[phonons at Γ and the response to a field (r²SCAN)] MgSnSb₂ (space group I-42d), temperature: 900, bands: hse06, carriers: holes, doping: 19: static relative permittivity supplied to AMSET = 13.8, effective PO phonon energy ħω_PO = 24 meV
[phonons at Γ and the response to a field (r²SCAN)] spinel ZnGa2O4 (space group Fd-3m), temperature: 300, bands: hse06, carriers: electrons, doping: 19: static relative permittivity supplied to AMSET = 10.5, effective PO phonon energy ħω_PO = 76 meV